At the r²SCAN shifted to the HSE06 gap level, monoclinic lithium platinum rhodium oxide (Li4PtRhO6) [C2, No. 5] shows a refractive index extrapolated to infinite wavelength of 2.54, an ion-clamped dielectric constant of 6.44, a RI at 589 nm of 2.27, a zero-frequency electronic birefringence Δn(0) of 0.471, a refractive-index anisotropy at 589 nm of 0.613 and a direct absorption edge (α = 1 μm⁻¹) of 1.65 eV.
At the r²SCAN+rVV10 shifted to the HSE06 gap level, C7H7Cl2CuN7 [P-1] shows a refractive index extrapolated to infinite wavelength of 1.78, an ion-clamped dielectric constant of 3.15, a RI at 589 nm of 1.82, a zero-frequency electronic birefringence Δn(0) of 0.260, a refractive-index anisotropy at 589 nm of 0.271 and a V-number of 20.
At the r²SCAN shifted to the HSE06 gap level, orthorhombic thallium tetrafluoroborate [Pnma, No. 62] shows a refractive index extrapolated to infinite wavelength of 1.56, an ion-clamped dielectric constant of 2.44, a RI at 589 nm of 1.58, a zero-frequency electronic birefringence Δn(0) of 0.003, a refractive-index anisotropy at 589 nm of 0.003 and a V-number of 49.
At the r²SCAN+U shifted to the HSE06 gap level, triclinic potassium cobalt chromium fluoride (KCoCrF6) [P-1, No. 2] shows a refractive index extrapolated to infinite wavelength of 1.47, an ion-clamped dielectric constant of 2.16, a RI at 589 nm of 1.48, a zero-frequency electronic birefringence Δn(0) of 0.024, a refractive-index anisotropy at 589 nm of 0.025 and a V-number of 51.